First-principles data

optB88-vdW predicts that the (110) surface of Ti3Se4 (C2/m) (6.7 Å film) (remark: doubtful: it includes the strain energy of another functional's geometry) has a surface formation energy of 0.91 J/m^2. vdW-DF-C09 gives the (11-20) surface of Sc4Zn3Al (R-3m) (11.7 Å film) an electronic DOS in a window of about ±0.2 eV centered on the Fermi energy of 1.046 states/eV per atom. r²SCAN+SOC gives Cu on the Au site (CuAu) in Ca₃Pd₈Au (R3m, No. 160) (substitution level 1/4) (remark: doubtful: it includes the strain energy of another functional's geometry) a substitutional energy of 0.83 eV. MACE-MPA-0 (machine-learned potential) gives Hf₃TiNb₂CoSb₂ (Amm2, No. 38) a Voigt–Reuss–Hill shear modulus of 56.14 GPa, an E_Hill of 149.9 GPa, a highest Γ-point phonon frequency of the simulation cell of 193.2 1/cm, a ΔH_mix relative to Hf₃Ti₃CoSb₂ (P6̄2m) and Hf₃Nb₃CoSb₂ (P6̄2m) of -3.031 meV per atom, an isotropic Poisson ratio (VRH) of 0.335 and an isotropic aggregate VP of 4.689 km/s. mTASK predicts that a free-standing 2D crystal of Hf₂SnS₄Se₂ (Cm, No. 8) (1-layer slab) has an effective mass of electrons of 0.49 m₀. PET-MAD-S 1.6 (machine-learned potential) gives the neutral Pt vacancy (VPt) (site 4 of 4) in HfPt₉Zn₂ (P4/mmm, No. 123) (pure-element reservoirs, 24-atom supercell) a formation energy of 1.66 eV. r2SCAN meta-GGA gives a neutral O interstitial in YSc3Al4N8 (Cm) (48-atom cell) a maximum displacement of a host atom from its unrelaxed position of 0.691 Å. r2SCAN meta-GGA gives the (112̄0) surface plane of Mo₂GaB (P6₃/mmc, No. 194) (film 7.7 angstroms in thickness) a mean nearest-neighbour (NN) spacing of 2.246 Å, a film thickness measured between the outermost atomic centers of 6.447 Å and a minimum distance between any two atoms of 2.099 Å.